Calculated properties

formula  system  functional  remark  result
water-induced Ge–Ge bond scission in the Ge(GeH3)2(OH)-GeH3 cluster model of germanium in aqueous solution  direct pathway with no adduct intermediate, in pure water, 3 extra water molecules treated explicitly  r²SCAN-D4/SMD//B3LYP-D4  this method missed its lab check; rough, as its top isn't a saddle; ωB97M-V's barriers for Ge and SiGe are far above those from measured etch rates  Gibbs energy barrier at 25 °C (largest rise from the reactants or any minimum reached first) 141.9 kJ/mol; log10 of the Eyring rate per bond in s⁻¹ (25 °C, in pure water) -12.1
aqueous cleavage of the Si-O bond of Si(OH)2(O⁻)-OSiH3 (a cluster model of SiO2 in an alkali) by H3PO4  3 added explicit waters, c(etchant) = 1 mol/L, along the associative path  PBE0-D3(BJ)/SMD//B3LYP-D4  this method missed its lab check  Gibbs energy barrier at 25 °C (largest rise from the reactants or any minimum reached first) 68.4 kJ/mol; log10 of the Eyring rate per bond in s⁻¹ (25 °C, 1 mol/L of etchant) 0.8
the aqueous cleavage of the Si-O bond of Si-OH at a corner of the cube Si8O12, whose other corners bear H (a cluster model of SiO2) by HF  3 further explicit waters, etchant at 1 mol/L, associative path  ωB97M-V/SMD//B3LYP-D4  this method missed its lab check  Gibbs energy barrier at 25 °C (largest rise from the reactants or any minimum reached first) 45.0 kJ/mol; log10 of the Eyring rate per bond in s⁻¹ (25 °C, 1 mol/L of etchant) 4.9; log10 of the second-order Eyring rate constant per bond in L mol⁻¹ s⁻¹ (25 °C, dilute limit) 4.9
Si-C bond breaking by HF in the water-solvated SiF3-CH3 cluster model of a low-permittivity organosilicate  4 added explicit waters, c(etchant) = 1 mol/L, along the associative path  ωB97M-V/SMD//B3LYP-D4  this method missed its lab check  Gibbs energy barrier at 25 °C (largest rise from the reactants or any minimum reached first) 140.5 kJ/mol; log10 of the Eyring rate per bond in s⁻¹ (25 °C, 1 mol/L of etchant) -11.8; log10 of the second-order Eyring rate constant per bond in L mol⁻¹ s⁻¹ (25 °C, dilute limit) -11.8